First-principles data

compound	space group	case	method	result	measured
ordered Cd$_{0.5}$Zn$_{0.5}$O	No. 156	-2.25% biaxial strain parallel to (0001)	LDA	strain energy 6.744 meV/atom; average in-plane normal stress (+ tensile, − compressive) -3.648 GPa	-
GeSiO4	C2	-2% biaxial strain in the (001) plane	PBEsol	strain energy 2.612 meV/atom; average in-plane normal stress (+ tensile, − compressive) -1.373 GPa	-
TiSi$_2$O$_6$	No. 5	uniaxial [010] strain of -2%	MACE-MPA-0 (machine-learned potential)	atomic volume 15.0 Å^3/atom	-
rutile titanium dioxide	-	-2.4% [001] uniaxial strain, lateral dimensions fixed	r²SCANh	theoretical band gap E$_g$ 3.08 eV	unstrained TiO2 (rutile, P42/mnm): band gap = 3.02 eV (direct)